DFT results

TiCoSi in Pnma, No. 62, -1.5% uniaxial strain along [010] by optB88-vdW (remark: doubtful: the average over energy may be far from the value at the Fermi level itself, and can even change the other way) → average DOS within approximately ±0.4 eV of the Fermi level 0.808 states/eV per atom
NbWO₄ in P2₁/c, No. 14 by SCAN → average DOS within approximately ±0.4 eV of the Fermi level 0.909 states/eV per atom